Simulation summary

According to optB88-vdW, Sr<sub>2</sub>ZnSn<sub>2</sub>OS<sub>6</sub> (P-42<sub>1</sub>m) has an atomic volume of 25 A^3/atom. According to r2SCAN0, europium(II) fluoride (EuF<sub>2</sub>) (Fm-3m) has a calculated smallest direct gap of 3.41 eV. At the vdW-DF3-opt2 level, CsOH (Cmc21) shows a calculated band gap E<sub>g</sub> of 3.9 eV. According to DFT (r2SCAN), defect chalcopyrite zinc gallium selenide has an atomic volume of 24 A^3/atom.